First-principles data

Calculations on a free-standing (-111) film of 10 cation layers cut from monoclinic (P21/c) Hf0.5Zr0.5O2 (Hf and Zr in alternate planes, bare) with r2SCAN+rVV10 (remark: not checked against measurements) yield an average Bader charge on the cations of cation plane 7, counting from the surface of higher vacuum energy of 2.67 e, an average Bader charge on the cations of cation plane 8, counting from the surface of higher vacuum energy of 2.66 e, an average Bader charge on the cations of cation plane 9, counting from the surface of higher vacuum energy of 2.67 e and an average Bader charge on the cations of cation plane 10, counting from the surface of higher vacuum energy of 2.63 e.
Calculations on a free-standing (110) slab of monoclinic (P21/c) ZrO2 with 7 cation layers (clean surface) with r2SCAN+rVV10 (remark: not checked against measurements) yield an average Bader charge on the cations of cation plane 7, counting from the surface of higher vacuum energy of 2.60 e.
With r2SCAN+rVV10, we obtain for a free-standing (001) film of 8 cation layers cut from polar orthorhombic (Pca21) HfO2 (polar axis c, 1×2 cell, with 1 × (O²⁻ added on the positive face and O²⁻ taken off on the negative face) per 52 Å² cell) (remark: not checked against measurements) an average Bader charge on the cations of cation plane 7, counting from the surface with positive polarization charge of 2.66 e and an average Bader charge on the cations of cation plane 8, counting from the surface with positive polarization charge of 2.58 e.